Calculated properties

| Formula | Symmetry | System | Theory | Remark | Result |
|---|---|---|---|---|---|
| reaction Ru(CH2CHCH2)2(cod)* → Ru(CH2CHCH2)(CH2CCH2)(cod)* + H* on Ru(0001) precovered with 10.1 H per nm² | - | 1.59 nm² cell, cod: 1,5-cyclooctadiene | optB88-vdW//rev-vdW-DF2 | the same calculation in rev-vdW-DF2 missed its lab check on clean surfaces' barriers; the search may have missed a lower arrangement of the layer; any barrier to entering the layer is left out | TS energy vs. gas-phase reactant -0.34 eV |
| α-GaN | - | complex of indium at the gallium position and a gallium vacancy, charge 0, spin 3/2, about Cs symmetry, nucleus: Ga with 4 N at 1.92 to 1.95 Å, 3.88 Å from the atom with the most spin, mean of 2 alike | PBEsol on HSE06 geometries | the isotropic part lacks core polarization | isotropic hyperfine parameter a(⁶⁹Ga) -28.5 MHz; ⁶⁹Ga anisotropic hyperfine parameter b (A∥ = a + 2b) -0.60 MHz |
| monoclinic HfO2(-111), initially bare, with O replaced by S at 3.1 per nm² | - | recoil ejection of S from the surface, kick along the outward normal to the S atom, which has 2 S-Hf bonds to the surface and is outermost, 1.31 nm² cell at 0 K, one trajectory after a recoil of 7.964 eV | r2SCAN molecular dynamics | - | height of the S atom above its initial position at 7.99 fs 0.54 angstrom; height of the S atom above its initial position at 17.16 fs 1.07 angstrom; height of the S atom above its initial position at 26.46 fs 1.51 angstrom; height of the S atom above its initial position at 40.28 fs 2.03 angstrom; height of the S atom above its initial position at 56.77 fs 2.55 angstrom; height of the S atom above its initial position at 74.75 fs 3.03 angstrom |
| dimerized Si(100) (2×1) carrying 0.8 I atoms/nm² on former H sites of an adlayer of one H per dimer atom | - | recoil ejection of SiI from the surface, kick along the outward normal to the group SiI as a whole, which has 3 Si-Si bonds to the surface and whose Si lies 2.29 Å below the highest atom, 1.18 nm² cell at 0 K, one trajectory after a recoil of 33.0 eV | r2SCAN molecular dynamics | - | mag. moment on the SiI (atomic spheres, 8.33 fs) 0.00 Bohr magnetons; mag. moment on the SiI (atomic spheres, 16.8 fs) 0.00 Bohr magnetons; mag. moment on the SiI (atomic spheres, 25.36 fs) 0.00 Bohr magnetons; mag. moment on the SiI (atomic spheres, 34.02 fs) 0.00 Bohr magnetons; mag. moment on the SiI (atomic spheres, 42.8 fs) 0.00 Bohr magnetons; mag. moment on the SiI (atomic spheres, 51.72 fs) 0.00 Bohr magnetons |
| gas-phase ligand exchange between HfCl4 and GeH4 to form HfHCl3 and GeH3Cl | - | - | PW6B95-D3(BJ)//ωB97X-D3(BJ) | not checked against measurements; the saddle lies below the separated products | enthalpy barrier at 298 K with respect to the free reactants on the singlet potential energy surface 132.6 kJ/mol |
| gaseous Nb(O)HEt2 | - | name: diethylhydridooxoniobium | binary-encounter-Bethe (BEB) theory on Hartree-Fock orbitals with an ωB97M-V threshold | not checked against measurements | total ionization cross section at an incident electron energy of 70 eV 17.0 Å²; total ionization cross section at an incident electron energy of 100 eV 16.6 Å²; total ionization cross section at an incident electron energy of 200 eV 13.3 Å²; total ionization cross section at an incident electron energy of 500 eV 7.89 Å²; total ionization cross section at an incident electron energy of 1000 eV 4.80 Å² |
| aqueous conversion of [Ru(C2H3O2)2(H2O)4] (octahedral, singlet, ligand bound by 2 carboxyl O) to [Ru(C2H3O2)2(H2O)3] (octahedral, singlet, ligand bound by 3 carboxyl O) | - | balanced by liquid water; ligand, in any protonation state: acetate | PBE0-D3(BJ)/SMD//B3LYP-D4 with no outer waters | not checked against measurements | Gibbs energy change under standard-state conditions at 25 °C 15.1 kJ/mol |
| rock-salt MgO | - | complex of gallium at the magnesium position and a magnesium vacancy, charge +2, spin 3/2, about C2v symmetry, nucleus: Mg with 6 O at 2.00 to 2.23 Å, 2.23 Å from the atom with the most spin, mean of 2 alike | r2SCAN on HSE06 geometries | - | ²⁵Mg NQCC 4.27 MHz; spin-up minus spin-down electron count in the atom's Voronoi cell 0.005 electrons |
| amorphous oxide of Ga and Zn in the atomic ratio 1:1 | - | O atom (bonded to 1 Ga and 2 Zn; 3.42 Å from the defect) at an O vacancy holding two H (charge +2; as one H on metal and a hydroxyl; the missing O was bonded to 2 Ga and 1 Zn; nearest metals Zn at 1.7 Å, Ga at 1.8 Å, Ga at 3.0 Å, Ga at 3.1 Å and Ga at 3.6 Å) | HSE06 on r2SCAN geometries | such values missed their lab check; a learned potential made the glass; includes a lasting rearrangement of the glass | electric quadrupole coupling constant C_Q of the O-17 nucleus 4.50 MHz |
| Zr | P63/mmc | in shear on (10-10) along [-12-10], other stresses relaxed | DFT-PBEsol | not checked against measurements | engineering shear strain at peak shear stress 7.0 % |
| substitutional La on the Zr site with a paired O vacancy at the 180° domain boundary on the (100) plane in polar Pca2₁ ZrO2 | - | with the tetragonal pattern reversed and the polar layers in register, charge +1, defect at (0, 0, 0) and (-0.25, -0.25, 0.25) of the non-polar parent's cell, 3-fold O site, one defect per 51 Å² of wall | r2SCAN+rVV10 | - | shortest lanthanum bond at the most stable domain-wall position 2.26 angstrom; La Bader charge at the energetically favoured wall site 2.13 e; shortest La bond length in the preferred domain 2.28 angstrom; AIM charge of La (Bader partitioning) in the domain of lowest energy 2.11 e |
| 8-formula-unit CaTiO3 perovskite supercell with 2 Nd substituted for Ca and 2 Al for Ti | - | one quasi-random cell, stress-free, space group Pm, pseudocubic axes a ≤ b ≤ c | PBEsol on r2SCAN+rVV10 geometries | not checked against measurements | mean Ti Born charge Z* parallel to a 6.77 e; average Born dynamical charge of Ti along b 6.23 e; mean Z*_cc(Ti) 6.30 e; mean Al Born charge Z* parallel to a 2.98 e; average Born dynamical charge of Al along b 3.75 e; mean Z*_cc(Al) 3.95 e |
| clean AlN(10-10) slab | - | Co atom (bonded to 7 C, and to Al of the surface) of intact adsorbed CoCp(CO)2, coverage 1.08 per nm² | r2SCAN on r2SCAN+rVV10 geometries | - | atoms-in-molecules (AIM) charge on Co in the ground state 0.38 e; Bader charge on core-ionised Co, counting the hole's positive charge 0.31 e; Bader electron gain ΔN of the adsorbate in response to core ionization (overestimates the transferred charge) 0.31 |
| baddeleyite (ZrO2) | - | selenium at the oxygen position, on the O site with 4 Zr neighbours at a mean 2.21 Å, net spin 1 μB at charge +5 and 0 μB at charge +4 | DFT-r2SCAN | it has rearranged away from the named sites; one charge is never the lowest (negative U); an unsure charge correction; one charge would lose its carrier to a band; the host itself traps this carrier about as well; this method missed its lab check | trap level E_t − E_v (5+/4+) -0.31 eV; trap depth E_c − E_t (5+/4+) 4.47 eV |
| the reaction HCHO* → CH2* + O* on Mo(110) precovered with 12.5 CO per nm² | - | 1.12 nm² cell | rev-vdW-DF2 | not checked against measurements | reaction energy relative to isolated adsorbed species, without coadsorbate interactions -1.30 eV |
| adsorbed H2 on clean In0.5Ga0.5As(110) | - | coverage 0.69 per nm², intact | HSE06-D3//r2SCAN+rVV10 | the same calculation in r2SCAN+rVV10 missed its lab check; the alloy is an ordered stand-in | adsorbate binding energy E_b (more negative = stronger binding) -0.12 eV |
| amorphous indium gallium zinc oxide with an atomic ratio of In:Ga:Zn = 5:1:3 | - | In atom (neighbours O at 2.14, 2.14, 2.14, 2.26, 2.33 and 2.45 Å; nearest metal Zn at 3.06 Å; 2.08 Å from the defect) at an O vacancy (charge +2; the missing O was bonded to 2 In and 2 Zn; nearest metals In at 2.1 Å, Zn at 2.4 Å, In at 2.5 Å, Zn at 2.7 Å and Zn at 2.9 Å) | DFT-r2SCAN | such values missed their lab check, which had only other elements; a learned potential made the glass; includes a lasting rearrangement of the glass | C_Q (e²qQ/h) of ¹¹⁵In -223 MHz; electric field gradient asymmetry parameter 0.61 |
| 4H-SiC | - | complex of vanadium at the silicon position and fluorine at an interstitial site, 4H polytype, charge -2, spin 1, on the hexagonal site of Si, about Cs symmetry, nucleus: Si with 4 C at 1.84 to 1.89 Å, 3.08 Å from the atom with the most spin, mean of 3 alike | PBEsol on HSE06 geometries | the isotropic part lacks core polarization | Fermi-contact hyperfine coupling a for silicon-29 -19.7 MHz; ²⁹Si dipolar hyperfine coupling T (A∥ = a_iso + 2T) -0.77 MHz |
| reaction Rh(MeCp)(chd)* + O* → Rh(MeCp)* + cyclo[CH(O)CHCH2CH2CHCH]* on Rh(211) precovered with 7.9 O per nm² | - | 1.78 nm² cell, chd: 1,3-cyclohexadiene | RPBE//rev-vdW-DF2 | the layer rearranges into a higher form than its reference, and a lower one may exist; an adsorbate's ring lies on the surface, and has nearly left its metal; the barrier may be too low, as DFT didn't follow the whole path; an earlier saddle may be higher | reaction barrier referenced to the separately adsorbed reactants 1.18 eV |
| SiH3 adsorbed on Si-terminated CoSi2(111) precovered with 9.0 Cl per nm² | - | 1.12 nm² cell | rev-vdW-DF2 | the layer rearranges into a higher form than its reference, and a lower one may exist; may include a further rebuilding of the surface | minimum adsorbate–surface Si–Co distance 2.38 angstrom; nearest-neighbour distance from adsorbate Si to surface Si 2.92 angstrom; r(Si–H) within the adsorbate 1.50 angstrom |
| beta-Ga2O3 | C2/m | complex of iron at the gallium position and zinc at the gallium position, charge +1, spin 3/2, on the Ga site with 4 O at a mean 1.84 Å and the Ga site with 6 O at a mean 2.00 Å, about C1 symmetry, nucleus: Zn with 4 O at 1.88 to 2.07 Å, part of the defect, 3.43 Å from the atom with the most spin | PBEsol on HSE06 geometries | the ground state is unsure; the isotropic part lacks core polarization | isotropic hyperfine coupling constant of ⁶⁷Zn -1.58 MHz; ⁶⁷Zn anisotropic hyperfine constant b (A∥ = a + 2b) 0.98 MHz |
| hexagonal La2O3 | P-3m1 | vanadium at the lanthanum position, net spin 1 μB at charge +1 and 2 μB at charge 0 | HISS | the host also self-traps holes; such values missed their lab check | E_em^vert (h⁺ capture, initial q = 0) 1.62 eV; vertical photoionisation energy for hole release from charge state +1 4.72 eV |
| amorphous SiO2 with 4.1 F per nm² | - | ligand transfer F* + SiHCl(CH3)2 → H* + SiFCl(CH3)2, which hands H to a top Si atom (originally bonded to 3 O and 1 F), 1.45 nm² cell | ωB97M-V//r2SCAN+rVV10 | r2SCAN+rVV10 missed its lab check on barriers; one patch of a glass that a learned potential made; the surface is metastable, as it has a lower form | E_a from the adsorbed state 1.93 eV; E_TS relative to the separated reactants 1.40 eV; reverse activation barrier relative to the adsorbed products 1.89 eV; maximum energy climb along the path through desorption, from any state to a later one 1.93 eV |
| second TS in the cleavage of the Si-N bond of Si(NHSiH3)2(NH2)-NHSiH3 by HF with HCl in water (cluster model of Si₃N₄) | - | 3 further explicit waters, etchant at 1 mol/L, its parts already together, associative path; at this point: H transfer | B3LYP-D4/C-PCM | - | length of the Si–N bond to the leaving group 1.729 angstrom; imaginary frequency (absolute value) 661 1/cm |
| reaction Co(tmeda)Cl* + AlH3Cl* → CoH(tmeda)Cl* + AlH2Cl* on Al/Co-terminated CoAl(110) | - | tmeda: tetramethylethylenediamine | rev-vdW-DF2 | this method puts whole depositions too far uphill; the program warned about an electronic state | reaction energy relative to isolated adsorbed species, without coadsorbate interactions -0.85 eV |
| 3R-MoS2 | R3m | palladium at the molybdenum position | r2SCAN+rVV10 with HSE06 band edges | a lower state may be missing | zero-phonon energy for electron capture at a centre of charge 0 0.78 eV; Franck-Condon shift d_FC for capture of an electron by a center of charge 0 0.03 eV; emission FWHM at 300 K for electron capture in charge state 0 0.09 eV |
| near-interface Si vacancy, HfO2/SiO2 on (110) Si | - | 6.5 Å into the Si from interface 1, the upper (110) face of Si against SiO2, at a site bonded to 4 Si | TASK | one site in one model; one charge is only metastable; a nearby site is lower; a lower state of another sort isn't counted; the same calculation in HSE06 missed its lab check | energy of the +2/+1 charge transition level above the valence-band maximum of silicon -0.48 eV |
| amorphous oxide of In and Ga in the atomic ratio 1:5 | - | Ga atom (bonded to 4 O; 3.96 Å from the defect) at an O vacancy (charge 0; the missing O was bonded to 3 Ga; nearest metals Ga at 1.5 Å, Ga at 2.0 Å, Ga at 2.1 Å, In at 3.5 Å and Ga at 3.7 Å) | DFT-r2SCAN | such values missed their lab check; a learned potential made the glass | quadrupole interaction constant C_Q of the ⁷¹Ga nucleus 15.7 MHz; electric field gradient asymmetry parameter 0.71 |
| α-Bi2Te3 | - | tantalum at the bismuth position | DFT-HSE06 | a charge may not be stable; this method missed its lab check on levels | zero-phonon transition energy for hole capture by the q = +1 defect 0.54 eV; reorganization energy for hole capture by the q = +1 defect 0.12 eV; vertical emission energy for radiative hole capture by the +1 state 0.42 eV; PL band width W(300 K) for hole capture by the +1 state 0.19 eV |
| unpassivated Co(0001) surface | - | reaction OH* → O* + H* (ligand's decomposition on a metal; following H2O → OH* + H), 0.84 nm² cell | r2SCAN+rVV10 | - | transition-state interatomic distance of the O–H bond broken in the reaction 1.35 angstrom; lower bound on the magnitude of the imaginary frequency at the transition state 1264 1/cm |
| uncovered (111) face of aluminum | - | band of the Ru-C stretch of CH2 bonded to C and Ru (mixed with the skeletal bend at C bonded to O and Ru; skeletal bend at Ru bonded to three Al and six C; the higher in wavenumber of 2 such; one mode per cell) at the reacting site after the step Ru(dmbd)(CO)3 → Ru(dmbd)(CO)2* + CO* (dmbd = 2,3-dimethylbutadiene), 1.1 nm² cell | rev-vdW-DF2 | the product may have lower forms | average interatomic distance in the bonds that stretch 2.210 angstrom |
| freestanding single-vacancy graphene (one C removed) with one Ne atom on it | - | at the transition state for passing through | r2SCAN+rVV10 | a lower path may be missing | host-sheet strain energy E_strain 3.49 eV; total m_spin 2 Bohr magnetons; size of the largest atomic magnetic moment antiparallel to the main moment, integrated over its PAW sphere 0.21 Bohr magnetons; magnitude of the largest atomic moment in its PAW sphere 0.63 Bohr magnetons |